Computed values

compound	space group	method	result
Lu2O3	R-3c	r²SCAN + spin-orbit coupling	valence-band spin-splitting energy 0.00 meV; valence-band spin-splitting strength α_v 0.00 eV Å; SOC-induced conduction-band spin splitting 0.00 meV; conduction-band spin-splitting constant α 0.00 eV Å
tetragonal BaMg₂P₂	No. 139	r²SCAN + spin-orbit coupling	valence-band spin-splitting energy 0.00 meV; valence-band spin-splitting strength α_v 0.00 eV Å; SOC-induced conduction-band spin splitting 0.00 meV; conduction-band spin-splitting constant α 0.00 eV Å
rhombohedral CeTh₄O₁₀	No. 166	r²SCAN + spin-orbit coupling	valence-band spin-splitting energy 0.00 meV; valence-band spin-splitting strength α_v 0.00 eV Å; SOC-induced conduction-band spin splitting 0.00 meV; conduction-band spin-splitting constant α 0.00 eV Å
monoclinic CaTaO₂N (calcium tantalum oxynitride)	No. 14	r²SCAN + spin-orbit coupling	valence-band spin-splitting energy 0.00 meV; valence-band spin-splitting strength α_v 0.00 eV Å; SOC-induced conduction-band spin splitting 0.00 meV; conduction-band spin-splitting constant α 0.00 eV Å
C14H17N3	P-1	r²SCAN + spin-orbit coupling	valence-band spin-splitting energy 0.00 meV; valence-band spin-splitting strength α_v 0.00 eV Å; SOC-induced conduction-band spin splitting 0.00 meV; conduction-band spin-splitting constant α 0.00 eV Å
tetragonal AcNbON₂	No. 99	r²SCAN + spin-orbit coupling	valence-band spin-splitting energy 0.00 meV; SOC-induced conduction-band spin splitting 0.00 meV; conduction-band spin-splitting constant α 0.11 eV Å
monoclinic Rb₂PbSi₂O₇	No. 15	r²SCAN + spin-orbit coupling	valence-band spin-splitting energy 0.00 meV; valence-band spin-splitting strength α_v 0.00 eV Å; SOC-induced conduction-band spin splitting 0.00 meV; conduction-band spin-splitting constant α 0.00 eV Å
monoclinic LaMoO₄Br	No. 7	r²SCAN + spin-orbit coupling	valence-band spin-splitting energy 0.00 meV; SOC-induced conduction-band spin splitting 20 meV; conduction-band spin-splitting constant α 0.12 eV Å
ZnC6H2O4N2·2H2O	P-1	r²SCAN + spin-orbit coupling	valence-band spin-splitting energy 0.00 meV; valence-band spin-splitting strength α_v 0.00 eV Å; SOC-induced conduction-band spin splitting 0.00 meV; conduction-band spin-splitting constant α 0.00 eV Å
K2ZnGeTe4	I-42m	r²SCAN + spin-orbit coupling	valence-band spin-splitting energy 0.00 meV; SOC-induced conduction-band spin splitting 3 meV; conduction-band spin-splitting constant α 0.15 eV Å
Th2(BO4)(PO4)	P21/c	r²SCAN + spin-orbit coupling	valence-band spin-splitting energy 0.00 meV; valence-band spin-splitting strength α_v 0.00 eV Å; SOC-induced conduction-band spin splitting 0.00 meV; conduction-band spin-splitting constant α 0.00 eV Å
monoclinic CaY₂F₈	No. 8	r²SCAN + spin-orbit coupling	valence-band spin-splitting energy 0.00 meV; SOC-induced conduction-band spin splitting 0.00 meV